At the r2SCAN+rVV10 level, Co2CuSnGe (cobalt copper tin germanide) in Pmma shows an enthalpy of formation of -0.02 eV per atom. At the r2SCAN level, HfGa26As27 (hafnium gallium arsenide) in F-43m shows a net magnetic moment μ of 0.02 μB per atom.